Simulation summary

Within HSE03, Si3Te4 [C2/m] is found to have a density of states within about 0.4 eV of the Fermi level of 0.294 states/eV per atom.

The (110) surface of TlPS3 [Immm] (15.4 Å film) was studied in HISS (remark: doubtful: the k-points may have missed a band edge, or a crossing of bands), where its ionization potential equals 6.71 eV.

ordered Ba0.5Sr0.25Ca0.25Se0.75S0.25 [P1] was studied in PBEsol, where its hole mass (harmonic mean over directions) equals 0.463 m_e.

Within r2SCAN+rVV10, Sc2RuNi [Fm-3m] is found to have a formation energy of -0.59 eV/atom.

La3Ga3Al [P-1] was studied in r2SCAN+D4+SOC, where its density of states within about 0.4 eV of the Fermi level equals 0.640 states/eV per atom.

Within HSE06, MgAg2SiTe3S [Cm] (remark: doubtful: it includes the strain energy of another functional's geometry) is found to have a formation energy of -0.45 eV/atom.

Within HSE06, the (101) surface of Sc5Zn4Al [P4/mmm] (9.7 Å film) is found to have a density of states within about 0.2 eV of the Fermi level of 0.627 states/eV per atom.

The (100) surface of FePd2Ni5 [I4/mmm] (slab thickness = 7.3 Å) was studied in r2SCAN, where its density of states within about 0.2 eV of the Fermi level equals 0.837 states/eV per atom, its spin polarisation near the Fermi level equals -64.63 % and its largest spin moment on one atom equals 3.284 μB.